1. the fcc Al(111) / C11b MoSi2(110) junction, listed from the bottom up, matched at 7:3 surface cells, strained by up to 2.5%, each crystal's close-packed rows turned from the last one's by 19°: RPBE (remark: the same calculation in r2SCAN missed its lab check; an idealized interface) work of adhesion between bottom Al and top MoSi2 1.99 J/m2
2. coincidence interface of RuAl(110) with Al-terminated α-Al2O3(0001), matched at 8:5 surface cells, rotated by 0°, Al2O3 strained by 2.3% and 0.3%: r2SCAN+rVV10 (remark: the same calculation in r2SCAN missed its lab check; an idealized interface; a lower structure may exist; the conductor's atoms have changed the termination; the interface was relaxed in a higher electronic state) W_ad 2.38 J/m2